Computed values

We ran optB86b-vdW on r²SCAN geometries on osmium diffusion by exchange with a vacancy in nickel disilicide (NiSi2) (space group Fm-3m) (substitutional on the Ni site, paired with V_Ni) (remark: the same calculation in r2SCAN missed its lab check) and found that its activation energy for diffusion with a frozen-in vacancy concentration is 4.09 eV.